We ran GAM on the neutral Rh vacancy (V<sub>Rh</sub>) (site 1 of 2) in MgRh<sub>2</sub>BiO<sub>6</sub> in R3 (40-atom cell, μ<sub>i</sub> = μ<sub>i</sub>(pure element)) (remark: doubtful: it includes the strain energy of another functional's geometry) and found that its formation enthalpy is 0.97 eV.